formula & space group & case & functional & result \\
\hline
PbSb2O6-type CaSb2O6 & P-31m & -3% biaxial strain in the (0001) plane & rev-vdW-DF2 & strain energy 24.18 meV/atom; mean in-plane stress σ$_∥$ (positive = tensile) -9.557 GPa \\
monoclinic CaGe$_2$Se$_4$Sr & P2/m, no. 10 & +2.4% equibiaxial strain in (001) & r2SCAN & strain energy 7.707 meV/atom; mean in-plane stress σ$_∥$ (positive = tensile) 1.944 GPa \\
tetragonal InN$_4$Sc$_3$ & P4/mmm, no. 123 & +1.5% axial strain along [001] at fixed cross-section & MACE-MPA-0 (machine-learned potential) & strain energy 2.527 meV/atom; applied uniaxial stress (σ > 0 for tension) 4.377 GPa \\
monoclinic Al$_2$GaInP$_2$Sb$_2$ & P2, no. 3 & +1.2% equibiaxial strain in (001) & PBEsol & strain energy 2.054 meV/atom; mean in-plane stress σ$_∥$ (positive = tensile) 1.059 GPa \\
triclinic AgF$_6$Ti & P$\bar{1}$, no. 2 & +0.5% equibiaxial strain in (001) & MACE-MPA-0 (machine-learned potential) & strain energy 0.045 meV/atom; mean in-plane stress σ$_∥$ (positive = tensile) 0.088 GPa \\
monoclinic S$_5$SeSr$_6$ & C2/m, no. 12 & +1.5% equibiaxial strain in (001) & PBEsol & strain energy 3.402 meV/atom; mean in-plane stress σ$_∥$ (positive = tensile) 1.319 GPa \\
Na2Li2CaP2 & R-3m & -1.6% uniaxial strain along [1-100] & PBEsol & strain energy 1.279 meV/atom; applied uniaxial stress (σ > 0 for tension) -1.359 GPa \\
AuSiAs & R3m & +3% uniaxial strain along [11-20] & r2SCAN+SOC & strain energy 6.061 meV/atom; applied uniaxial stress (σ > 0 for tension) 2.798 GPa \\
monoclinic Ga$_2$In$_3$N$_8$Sc$_3$ & P2/m, no. 10 & -2.4% equibiaxial strain in (010) & PET-OMat-S+D3(BJ) (machine-learned potential) & strain energy 16.05 meV/atom; mean in-plane stress σ$_∥$ (positive = tensile) -9.642 GPa \\
trigonal BaIO$_6$Rh & P312, no. 149 & [11$\bar{2}$0]–[0001] shear strain: +4.5% & MACE-MPA-0+D3(BJ) (machine-learned potential) & strain energy 2.891 meV/atom; τ 1.255 GPa \\
orthorhombic MgSe$_3$TeZn$_3$ & Amm2, no. 38 & -1.5% equibiaxial strain in (001) & PBEsol & strain energy 2.298 meV/atom; mean in-plane stress σ$_∥$ (positive = tensile) -1.011 GPa \\
monoclinic BrCl$_2$HRb$_4$ & P2/m, no. 10 & ε_[100] = -0.5%, uniaxial & PBEsol & strain energy 0.042 meV/atom; applied uniaxial stress (σ > 0 for tension) -0.077 GPa \\